Calculated properties

NaSr₂Ni₃ in P6₃/mmc / r2SCAN / net moment: 0.00 μB/atom
NaPbLuF₆ in P6̄2c / PBE0 / net moment: 0.00 μB/atom
YNi₂Sn₂ in P4/nmm / r2SCAN / net moment: 0.00 μB/atom
clinopyroxene MgFeSi₂O₆ in C2/c / r²SCAN+U / net moment: 0.00 μB/atom
ZrCoRuAl in P4₂/mmc / r2SCAN / net moment: 0.00 μB/atom
Al₃PSe₃ in Pmn2₁ / r2SCAN / net moment: 0.00 μB/atom
Zr4IrSi4 in C2/m / r2SCAN / net moment: 0.00 μB/atom
PdSn in Pnma / r2SCAN / net moment: 0.00 μB/atom
Ni3V2O8 in Cmce / r²SCAN+U (remark: the magnetic order is undecided) / net moment: 0.15 μB/atom
La₄Mg₂PdAl₃ in Immm / r2SCAN / net moment: 0.00 μB/atom
SrPtCd in Pnma / r2SCAN / net moment: 0.00 μB/atom
LaNi₄Pt in Cmmm / r2SCAN / net moment: 0.29 μB/atom
LiYMg₂ in Fm3̄m / r2SCAN / net moment: 0.00 μB/atom
NbOF₃ in C2 / r²SCAN+rVV10 / net moment: 0.00 μB/atom
Cs2Rb2OCl2 in I4/mmm / r2SCAN / net moment: 0.00 μB/atom
Cs₂AuCrCl₆ in I4/mmm / r²SCAN+U / net moment: 0.00 μB/atom
Lu7Ni2Te2 in Imm2 / PBE / net moment: 0.00 μB/atom
Al₂V₃Mo₇O₁₈ in P1 / r²SCAN+U / net moment: 0.10 μB/atom
α-MnS / r²SCANh / net moment: 0.00 μB/atom
NaNiSn3 in Pm-3m / r2SCAN / net moment: 0.00 μB/atom
Sr4SiI4 in C2/m / r2SCAN / net moment: 0.00 μB/atom
YbPdAl₂ in Cmcm / r2SCAN / net moment: 0.00 μB/atom
Ni5Be4P in P4/m / r2SCAN / net moment: 0.00 μB/atom
CsAgPtTe₂ in P2/m / r2SCAN / net moment: 0.00 μB/atom
CsMnCrF₆ in F4̄3m / PBE / net moment: 0.89 μB/atom
Ba3MgBi2 in I4/mmm / PBE / net moment: 0.00 μB/atom
ZrFe₂Si₂ in Pbcm / r2SCAN / net moment: 0.00 μB/atom
RbSbTe2 in C2/c / r²SCAN+rVV10 / net moment: 0.00 μB/atom
Tm3Al2 in P42/mnm / r2SCAN (remark: 4f moments left out) / net moment: 0.00 μB/atom
LiAuS₂ in P4₂/mmc / r2SCAN / net moment: 0.00 μB/atom
Ni₂Bi₂Sb in P6₃/mmc / r2SCAN / net moment: 0.00 μB/atom
TiO₂-II / r²SCAN+U / net moment: 0.00 μB/atom